Simulation summary

Formula, System, Functional, Remark, Result
isolated neutral Ne–Se atom pair, "zero of energy at infinitely separated atoms, lowest electronic state obtained", scalar-relativistic ωB97M-V, not checked against measurements, pair interaction energy at an interatomic distance of 0.45 Å 939.0 eV; pair interaction energy at an interatomic distance of 0.5 Å 696.6 eV; pair interaction energy at an interatomic distance of 0.6 Å 408.7 eV; pair interaction energy at an interatomic distance of 0.7 Å 244.3 eV; pair interaction energy at an interatomic distance of 0.8 Å 144.3 eV; pair interaction energy at an interatomic distance of 0.9 Å 85.71 eV
isolated neutral Sr–Rh atom pair, "zero of energy at infinitely separated atoms, lowest electronic state obtained", scalar-relativistic r2SCAN, not checked against measurements, pair interaction energy at an interatomic distance of 0.3 Å 10281.4 eV; pair interaction energy at an interatomic distance of 0.35 Å 6963.9 eV; pair interaction energy at an interatomic distance of 0.4 Å 4952.4 eV; pair interaction energy at an interatomic distance of 0.45 Å 3482.9 eV; pair interaction energy at an interatomic distance of 0.5 Å 2500.4 eV; pair interaction energy at an interatomic distance of 0.6 Å 1400.3 eV